Simulation summary

1. BaSrW2O6 (Fm-3m): PET-OMat-S (machine-learned potential) lowest Γ-point phonon frequency excluding acoustic modes (imaginary reported as negative) -214.5 cm^-1